First-principles data

## bromellite (BeO), beryllium–oxygen divacancy (VBe–VO)
HSE results
remark: another spin is within 0.1 eV
magnetic moment (q = +2): 2 Bohr magnetons